DFT results

formula	space group	experiment	theory	remark	heat of formation [eV atom⁻¹]
HfSiC2	#115	-	LAK	-	-0.08
SbFeO3	#99	-	rev-vdW-DF2	-	-1.34
Sc6InAlN8	P-42m	-	PET-OMAD-S (machine-learned potential)	-	-1.45
HgZn2SeTe2	#156	-	PBE+D3	-	-0.36
CuGaW2O8	#15	-	GGA-PBEsol	-	-1.89
gallium antimonide-I	-	formation enthalpy = -43.9 kJ/mol (298 K)	GGA-PBEsol	-	-0.12
PbHgSe2	#166	-	GGA-PBEsol	-	-0.31
Hf2TiVN4	#99	-	DFT-LDA	doubtful: it includes the strain energy of another functional's geometry	-1.93
Zn2InCrO5	#194	-	PBE+U	-	-1.91
Sc2ZnSn	#123	-	GGA-PBE	-	-0.45
bismuth scandate	#161	-	WC	doubtful: it includes the strain energy of another functional's geometry	-2.42
Sr2HfTiO6	Fm-3m	-	GGA-PBEsol	-	-3.38
MgHgZn3S5	#160	-	PET-MAD-S 1.6 (machine-learned potential)	-	-0.97
MgHg2Zn2S5	#44	-	r²SCAN	-	-0.79
Hf4Co7Ge6	#229	-	DFT-LDA	doubtful: it includes the strain energy of another functional's geometry	-0.71
Ag6CSe	#187	-	GGA-PBEsol	doubtful: it includes the strain energy of another functional's geometry	0.69
Al2SbAs	#115	-	GGA-PBE	-	-0.29
rutile vanadium dioxide	-	formation enthalpy = -713 kJ/mol (tetragonal)	RPBE	-	-2.39
Ta4WTiC6	#156	-	PET-OMAD-S (machine-learned potential)	-	-0.61
Ti2NbN3	#164	-	GGA-PBE	-	-1.50
Mn2NH	R-3m	-	GGA-PBEsol	doubtful: it includes the strain energy of another functional's geometry	-0.23
TaTi2VSi4	#47	-	revPBE	doubtful: it includes the strain energy of another functional's geometry	-0.38
Mg7IrCo4	#8	-	GGA-PBE	-	0.13
potassium hexafluorotantalate	#132	-	GGA-PBEsol	-	-3.26